Calculated properties

RPBE gives diffusion of the Si vacancy along the (111) twin boundary in MnP-type NiSi (remark: not checked against measurements) an E_m along [1-10] of 1.36 eV, an in-plane diffusion barrier normal to [1-10] of 1.36 eV, a minimum migration barrier over directions, relative to the bulk value of 0.48 eV and a migration barrier in the easiest direction minus the bulk's, plus the segregation energy of 0.23 eV. r²SCAN gives the point defect V_Si in orthorhombic Ni2Si (Pnma) (remark: this method missed its lab check on diffusion in compounds; a lower path may exist) an activation energy for migration along [100] of 2.21 eV, a diffusion activation energy Q along the a axis, defect formation plus migration, stoichiometric composition at 300 °C of 3.18 eV, a migration energy along the c axis of 2.45 eV and an activation energy for diffusion along c (formation + migration), stoichiometric crystal at 300 °C of 3.42 eV. optB86b-vdW on r²SCAN geometries predicts that Mg migration by the interstitial mechanism in WC (P-6m2) (remark: not checked against measurements) has an E_m in the (001) plane of 2.79 eV, an upper-bound activation energy for migration in three dimensions of 4.56 eV and a formation energy of the highest transition state for Mg migration, referenced to bulk Mg of 11.54 eV. PBEsol gives V_TiV_Si in hexagonal Ti5Si3 (P63/mcm) (remark: the same calculation in r2SCAN missed its lab check on diffusion in compounds) a migration barrier in the basal plane of 1.78 eV, a sum of defect formation energy and basal-plane migration barrier, stoichiometric crystal at 300 °C of 6.29 eV, a migration energy along the c axis of 0.97 eV and an activation energy for diffusion along c (formation + migration), stoichiometric crystal at 300 °C of 5.49 eV. r²SCAN predicts that the Hf adatom on Al-terminated D022 Al3Hf(112) (top atoms shifted to the lowest form found in the cut's own cell) (remark: this method missed its lab check on pure metals' adatoms; its lowest form is Hf on Al's site plus Al adatom; a lower path may exist; no saddle was resolved above the path's highest minimum; the saddle point is unconfirmed; uses lower magnetic states in which it wasn't relaxed) has a migration barrier parallel to [11-1] of 1.86 eV, a Q_∥ (E_f + E_m) for diffusion parallel to [11-1], stoichiometric crystal at 300 °C of 3.44 eV, a transition-state energy above the lowest-lying metastable state on the migration path along [11-1] of 0.75 eV, a barrier height for migration crosswise to [11-1] of 1.64 eV, an effective diffusion barrier across [11-1], formation energy plus migration barrier, stoichiometric crystal at 300 °C of 3.21 eV and a transition-state energy above the lowest-lying metastable state on the migration path across [11-1] of 0.44 eV. r²SCAN gives diffusion of the Sc self-interstitial along the coincidence interface of Al3Sc(111) with Ta-terminated WC-type TaN(0001) (matched at 1:4 surface cells, rotated by 0°, TaN strained by -1.6% and -1.6%) (remark: this method missed its lab check; an idealized interface; the defect's lowest form includes an antisite, and might come apart; a path might leave an antisite behind; may depend on the cell's width) an E_m along [10-1] of 1.23 eV, an E_m along [-12-1] of 1.23 eV, a minimum migration barrier over directions, relative to the bulk value of 0.43 eV and a migration barrier in the easiest direction minus the bulk's, plus the segregation energy of -0.17 eV. PBEsol on r²SCAN geometries predicts that diffusion of interstitial tin in cubic CoSi2 (Fm-3m) (remark: not checked against measurements) has a barrier to long-range 3D migration of 2.63 eV and a formation energy of the highest transition state for Sn migration, referenced to bulk Sn of 5.62 eV. r²SCAN gives vacancy-assisted lanthanum migration in cubic Al3Sc (Pm-3m) (on Al's site, paired with a vacancy of Al) (remark: not checked against measurements; activation energies built on it missed their lab check) a barrier to long-range 3D migration of 2.33 eV and a highest saddle-point energy for solute jumps, relative to the most stable solute–vacancy pair of 2.33 eV.